Calculated properties

Measurements on bulk Zr2Ir (I4/mcm) find a band gap of 0 eV (a metal, no gap). The (101) surface of Zr2Ir (space group I4/mcm) (8.5 Å film) was studied in r2SCAN, where its calculated energy band gap equals 0.00 eV. Within PBE, the (100) ordered PbSe$_{0.6}$Te$_{0.4}$ surface (space group C2/m) (12.7 Å thick film) is found to have a calculated energy band gap of 0.97 eV.